compound & space group & case & method & DOS within ~0.4 eV of E_F [states/eV per atom] \\
\hline
hexagonal HfZrCN & P-6m2, hexagonal & 2 + 2 superlattice & LAK & 0.272 \\